Y₂Fe₃Al (R3̄m) by r²SCAN -> largest atomic moment 2.59 μB, magnetisation 0.00 T, size of the spin polarisation at Fermi level 0.00 %, lead of parallel spins over the best other order -83 meV per magnetic atom
Sc₄Mg₃Fe (Im3̄m) by r²SCAN -> largest atomic moment 2.96 μB, magnetisation 0.00 T, size of the spin polarisation at Fermi level 0.00 %, lead of parallel spins over the best other order -66 meV per magnetic atom